r2SCAN with spin–orbit coupling predicts that cesium silver indium chloride double perovskite (Fm-3m, cubic) has a SOC-induced valence-band spin splitting of 0.00 meV, a VB spin-splitting coefficient α of 0.00 eV Å, a conduction-band spin splitting of 0.00 meV and a conduction band spin splitting parameter α<sub>c</sub> of 0.00 eV Å.